First-principles data

r²SCAN run on Ag3CoCu6Al2 in Cm finished: average distance from the Ag site to the atoms in its nearest-neighbour shell = 2.797 Å
r²SCAN run on Sr2YScAg4Zn4 in C2/m (remark: doubtful: the result may have an error that comes from the set-up or the analysis) finished: average distance from the Ag site to the atoms in its nearest-neighbour shell = 2.792 Å
r²SCAN run on La2Ag2Cu in C2/m finished: average distance from the Ag site to the atoms in its nearest-neighbour shell = 3.122 Å